| Crystal | Space group | Case | Theory | Remark | Result |
|---|---|---|---|---|---|
| CaInBr3 | Cmcm | (010) surface, 13.8 Å film | HSE06 hybrid DFT | - | ionization potential 6.37 eV |
| (010)-oriented Rh1 Si2 Y2 surface | C2/m | 6.3 Å slab | PET-MAD-S 1.6 (machine-learned potential) | - | γ_surf 1.78 J/m² |
| Ba4Sr4CuAg3Sb4 | P-43m | - | r2SCAN meta-GGA | - | mean atomic volume 33.6 Å^3/atom |
| (010)-oriented Al1 Ga2 P3 surface | Cc | 11.6 Å slab | HSEsol | - | computed band gap Eg 1.81 eV |
| Hf6NbC4N3 | Cm | neutral N-on-C antisite (site 1 of 4), 42-atom cell | HSE06 hybrid DFT | - | density of electronic states g(E) within roughly 0.4 eV on either side of the Fermi level 0.179 states/eV per atom |
| B1 C5 Ga6 Nb12 | P-31m | - | optB86b-vdW | - | density of electronic states g(E) within roughly 0.4 eV on either side of the Fermi level 0.404 states/eV per atom |
| Ga1 Ge1 Na1 O4 | I-4 | - | PBEsol+D3 | - | computed largest spacing between adjacent energy levels near the Fermi level 3.427 eV; computed HOMO-LUMO gap 3.427 eV |
| As1 S4 Sc1 | P-1 | - | vdW-DF2 | - | me* 1.08 m_0 |
| Ag2 Ge1 Mg1 O4 | I-4 | - | HSE06 hybrid DFT | doubtful: it includes the strain energy of another functional's geometry | E_form -1.38 eV/atom |
| L12 Pt3Ag | Pm-3m | Ir_Ag, on 1 of 8 sublattice sites | HISS | - | density of electronic states g(E) within roughly 0.4 eV on either side of the Fermi level 0.624 states/eV per atom |
| PdTeSe | P21/m | (010) surface, 11.7 Å film | r2SCAN meta-GGA | - | workfunction 5.09 eV |
| Cd3Zn2TeSe4 | Cm | - | PET-MAD-S 1.6 (machine-learned potential) | - | K0 49 GPa |
| Mo3 Se5 Te3 W1 | P1 | As_Te (next to 2 Mo and 1 W), on 1 of 6 sublattice sites | r2SCAN+D3(BJ) | - | computed largest spacing between adjacent energy levels near the Fermi level 0.763 eV; computed HOMO-LUMO gap 0.000 eV |
| (0001)-oriented Au3 Cu3 Ga1 surface | P63/m | 4.5 Å slab | DFT (PBEsol) | - | workfunction 5.00 eV |
| (010)-oriented barytocalcite BaCaC2O6 surface | - | 7.8 Å slab | BEEF-vdW | doubtful: it includes the strain energy of another functional's geometry | γ_surf 0.75 J/m² |
| (11-20)-oriented Hf1 N1 Sc1 surface | P3m1 | 4.8 Å slab | r2SCAN+SOC | - | workfunction 3.11 eV |
| zinc-blende CdS | F-43m | Ir substituting for Cd, 1 in 16 | BLYP | - | net spin magnetization integrated over the cell 2.995 Bohr magnetons; max. atomic spin moment ms 1.361 Bohr magnetons |
| Nb2PtNi | I4/mmm | neutral Nb vacancy, 36-atom cell, from the pure elements | DFT (PBEsol) | - | ΔEf 2.27 eV |
| Au1 Ba1 Mg2 Zn1 | I4mm | - | DFT (PBEsol) | - | K0 43 GPa |
| In2 P2 Ra1 | P63/mmc | neutral V_In, supercell of 30 atoms | r2SCAN meta-GGA | - | computed largest spacing between adjacent energy levels near the Fermi level 0.337 eV; computed HOMO-LUMO gap 0.000 eV |
| tetragonal triuranium silicide | - | Ge_Si, 25% Ge doping | r2SCAN meta-GGA | - | density of electronic states g(E) within roughly 0.4 eV on either side of the Fermi level 1.933 states/eV per atom |
| I4 Na2 Pb1 | Cmmm | Sr_Pb, on 1 of 4 sublattice sites | DD-PBE0 | - | computed largest spacing between adjacent energy levels near the Fermi level 4.348 eV; computed HOMO-LUMO gap 4.348 eV |
| Ti4Ni4GeSi3 | Pm | Sc substituting for Ti (next to 1 Ge, 6 Ni and 4 Si), 25% Sc | DFT-LDA | - | density of electronic states g(E) within roughly 0.4 eV on either side of the Fermi level 0.620 states/eV per atom |
| Nb2Ni2GeSi | P4mm | neutral He interstitial, 24-atom cell, from the pure elements | DFT (PBEsol) | - | ΔEf 3.85 eV |
| α-titanium aluminum carbide 312 | - | Pb_Ti (6-fold site), on 1 of 24 sublattice sites | DFT-LDA | - | density of electronic states g(E) within roughly 0.4 eV on either side of the Fermi level 0.319 states/eV per atom |
| Bi2 F12 Mg1 | P-1 | O_F (site 4 of 6), on 1 of 24 sublattice sites | r2SCAN+D3(BJ)-ATM | - | net spin magnetization integrated over the cell 1 Bohr magnetons; max. atomic spin moment ms 0.910 Bohr magnetons |
| Ga1 K1 Sb4 | Pnma | Al_Ga, on 1 of 8 sublattice sites | r2SCAN0 | - | computed largest spacing between adjacent energy levels near the Fermi level 1.582 eV; computed HOMO-LUMO gap 1.582 eV |
| ZrSn4S2Se8 | P3m1 | P substituting for Se (site 5 of 8), 1 in 24 | rVV10 | doubtful | net spin magnetization integrated over the cell 0.352 Bohr magnetons; max. atomic spin moment ms 0.059 Bohr magnetons |
| (11-20)-oriented Cr1 Rh3 surface | P-6m2 | 6.6 Å slab | r2SCAN+rVV10 | doubtful | density of electronic states g(E) within roughly 0.2 eV on either side of the Fermi level 1.270 states/eV per atom; near-EF spin polarization 38.92 %; max. atomic spin moment ms 3.707 Bohr magnetons |
| Ni1 Rh2 Ta1 | P4/mmm | - | r2SCAN+rVV10 | - | density of electronic states g(E) within roughly 0.4 eV on either side of the Fermi level 0.640 states/eV per atom |
| (110)-oriented Br1 Cu1 I2 surface | P21/m | 11.2 Å slab | HSE06 hybrid DFT | doubtful: the run may have ended in a false, metastable or unconverged electronic or spin state | computed band gap Eg 0.00 eV |
| Bi1 In1 Pt2 Ti2 | Fdd2 | Ir_Pt, on 1 of 8 sublattice sites | r2SCAN0 | - | computed HOMO-LUMO gap 0.000 eV |